Task: estimate the Boltzmann equation in PET-MAD, on a structure that the potential relaxed and DFT didn't result for ZnYAsS (#156) (temperature: 300).
Answer: share of the lattice thermal conductivity that is tunnelling between modes at 300 K by the Boltzmann equation in a learned potential 1 %, share of the heat-carrying phonons' scattering that is by four-phonon collisions at 300 K by the Boltzmann equation in a learned potential 7 % and free path beyond which half of the heat is carried at 300 K by the Boltzmann equation in a learned potential 61.5 nm

Task: estimate the Boltzmann equation in PET-MAD, on a structure that the potential relaxed and DFT didn't result for K5Sb3 (Cmcm) (temperature: 300).
Answer: share of the lattice thermal conductivity that is tunnelling between modes at 300 K by the Boltzmann equation in a learned potential 17 %, share of the heat-carrying phonons' scattering that is by four-phonon collisions at 300 K by the Boltzmann equation in a learned potential 10 % and free path beyond which half of the heat is carried at 300 K by the Boltzmann equation in a learned potential 9.6 nm

Task: estimate the Boltzmann equation in PET-MAD, on a structure that the potential relaxed and DFT didn't result for Sc2BaS4 (#51) (temperature: 300).
Answer: share of the lattice thermal conductivity that is tunnelling between modes at 300 K by the Boltzmann equation in a learned potential 4 %, share of the heat-carrying phonons' scattering that is by four-phonon collisions at 300 K by the Boltzmann equation in a learned potential 5 % and free path beyond which half of the heat is carried at 300 K by the Boltzmann equation in a learned potential 16.6 nm

Q: What does Boltzmann equation in PET-OMat, on a structure that the potential relaxed and DFT didn't give for UNa4O5 (#87) (temperature: 300)?
A: The share of the lattice thermal conductivity that is tunnelling between modes at 300 K by the Boltzmann equation in a learned potential is 7 %, the share of the heat-carrying phonons' scattering that is by four-phonon collisions at 300 K by the Boltzmann equation in a learned potential is 12 % and the free path beyond which half of the heat is carried at 300 K by the Boltzmann equation in a learned potential is 33.7 nm.

Task: estimate the Boltzmann equation in PET-MAD, on a structure that the potential relaxed and DFT didn't result for LiTaO2 (R3m) (temperature: 300).
Answer: share of the lattice thermal conductivity that is tunnelling between modes at 300 K by the Boltzmann equation in a learned potential 1 %, share of the heat-carrying phonons' scattering that is by four-phonon collisions at 300 K by the Boltzmann equation in a learned potential 16 % and free path beyond which half of the heat is carried at 300 K by the Boltzmann equation in a learned potential 35.2 nm

Q: What does Boltzmann equation in PET-MAD, on a structure that the potential relaxed and DFT didn't give for WLiK2Sb3O12 (#149) (temperature: 300)?
A: The share of the lattice thermal conductivity that is tunnelling between modes at 300 K by the Boltzmann equation in a learned potential is 8 %, the share of the heat-carrying phonons' scattering that is by four-phonon collisions at 300 K by the Boltzmann equation in a learned potential is 8 % and the free path beyond which half of the heat is carried at 300 K by the Boltzmann equation in a learned potential is 14.3 nm.

Task: estimate the Boltzmann equation in PET-MAD, on a structure that the potential relaxed and DFT didn't result for Co2TlSbO6 (#12) (temperature: 300).
Answer: share of the lattice thermal conductivity that is tunnelling between modes at 300 K by the Boltzmann equation in a learned potential 1 %, share of the heat-carrying phonons' scattering that is by four-phonon collisions at 300 K by the Boltzmann equation in a learned potential 7 % and free path beyond which half of the heat is carried at 300 K by the Boltzmann equation in a learned potential 29.8 nm

Task: estimate the Boltzmann equation in PET-MAD, on a structure that the potential relaxed and DFT didn't result for Ba9Ca3La4Sb12 (R3) (temperature: 300).
Answer: share of the lattice thermal conductivity that is tunnelling between modes at 300 K by the Boltzmann equation in a learned potential 27 %, share of the heat-carrying phonons' scattering that is by four-phonon collisions at 300 K by the Boltzmann equation in a learned potential 10 %, free path beyond which half of the heat is carried at 300 K by the Boltzmann equation in a learned potential 13.4 nm, lattice thermal conductivity along a at 300 K by the Boltzmann equation in a learned potential 0.68 W/(m K), lattice thermal conductivity along b at 300 K by the Boltzmann equation in a learned potential 0.68 W/(m K) and lattice thermal conductivity along c at 300 K by the Boltzmann equation in a learned potential 0.79 W/(m K)

Task: estimate the Boltzmann equation in PET-MAD, on a structure that the potential relaxed and DFT didn't result for PaAuLa2O6 (#194) (temperature: 300).
Answer: share of the lattice thermal conductivity that is tunnelling between modes at 300 K by the Boltzmann equation in a learned potential 6 %, share of the heat-carrying phonons' scattering that is by four-phonon collisions at 300 K by the Boltzmann equation in a learned potential 8 % and free path beyond which half of the heat is carried at 300 K by the Boltzmann equation in a learned potential 51.7 nm

Q: What does Boltzmann equation in PET-MAD, on a structure that the potential relaxed and DFT didn't give for YAsO4 (I41/amd) (temperature: 300, grain: 20)?
A: The share of the lattice thermal conductivity that is tunnelling between modes at 300 K by the Boltzmann equation in a learned potential is 3 %, the share of the heat-carrying phonons' scattering that is by four-phonon collisions at 300 K by the Boltzmann equation in a learned potential is 6 %, the free path beyond which half of the heat is carried at 300 K by the Boltzmann equation in a learned potential is 35.3 nm and the mean lattice thermal conductivity in grains of 20 nm at 300 K by the Boltzmann equation in a learned potential is 5.54 W/(m K).

Q: What does Boltzmann equation in PET-MAD, on a structure that the potential relaxed and DFT didn't give for Pt3PdS4 (#69) (temperature: 300)?
A: The share of the lattice thermal conductivity that is tunnelling between modes at 300 K by the Boltzmann equation in a learned potential is 0.0 %, the share of the heat-carrying phonons' scattering that is by four-phonon collisions at 300 K by the Boltzmann equation in a learned potential is 9 % and the free path beyond which half of the heat is carried at 300 K by the Boltzmann equation in a learned potential is 150.5 nm.

Q: What does Boltzmann equation in PET-MAD, on a structure that the potential relaxed and DFT didn't give for MgBi2S3Cl2 (#12) (temperature: 300)?
A: The share of the lattice thermal conductivity that is tunnelling between modes at 300 K by the Boltzmann equation in a learned potential is 18 %, the share of the heat-carrying phonons' scattering that is by four-phonon collisions at 300 K by the Boltzmann equation in a learned potential is 16 % and the free path beyond which half of the heat is carried at 300 K by the Boltzmann equation in a learned potential is 7.5 nm.

Task: estimate the Boltzmann equation in PET-MAD, on a structure that the potential relaxed and DFT didn't result for Ag2BaP4 (#70) (temperature: 300).
Answer: share of the lattice thermal conductivity that is tunnelling between modes at 300 K by the Boltzmann equation in a learned potential 27 %, share of the heat-carrying phonons' scattering that is by four-phonon collisions at 300 K by the Boltzmann equation in a learned potential 14 % and free path beyond which half of the heat is carried at 300 K by the Boltzmann equation in a learned potential 3.4 nm

Q: What does Boltzmann equation in PET-MAD, on a structure that the potential relaxed and DFT didn't give for WCdN2 (#194) (temperature: 300)?
A: The share of the lattice thermal conductivity that is tunnelling between modes at 300 K by the Boltzmann equation in a learned potential is 1 %, the share of the heat-carrying phonons' scattering that is by four-phonon collisions at 300 K by the Boltzmann equation in a learned potential is 8 % and the free path beyond which half of the heat is carried at 300 K by the Boltzmann equation in a learned potential is 36.9 nm.

Q: What does Boltzmann equation in PET-MAD, on a structure that the potential relaxed and DFT didn't give for RhAsS (#198) (temperature: 300)?
A: The share of the lattice thermal conductivity that is tunnelling between modes at 300 K by the Boltzmann equation in a learned potential is 0.0 %, the share of the heat-carrying phonons' scattering that is by four-phonon collisions at 300 K by the Boltzmann equation in a learned potential is 2 % and the free path beyond which half of the heat is carried at 300 K by the Boltzmann equation in a learned potential is 124.0 nm.

Q: What does Boltzmann equation in PET-MAD, on a structure that the potential relaxed and DFT didn't give for In2AgS3Cl (#44) (temperature: 300)?
A: The share of the lattice thermal conductivity that is tunnelling between modes at 300 K by the Boltzmann equation in a learned potential is 35 %, the share of the heat-carrying phonons' scattering that is by four-phonon collisions at 300 K by the Boltzmann equation in a learned potential is 19 % and the free path beyond which half of the heat is carried at 300 K by the Boltzmann equation in a learned potential is 8.1 nm.